First-principles data

a RuAl(110) contact to 1L PtSe₂ was studied in r2SCAN+rVV10 with HSE06 band edges (remark: the sheet didn't stay whole; this method failed a lab check: a barrier's change between two contacts, against spectra), where its electron barrier equals 1.118 eV and its hole barrier equals 0.623 eV. Within r2SCAN with HSE06 band edges, the Ta₃Au/O-terminated diamond(001) metal-semiconductor junction (remark: this method failed its lab check) is found to have an electron barrier of 2.98 eV and a hole barrier of 2.31 eV.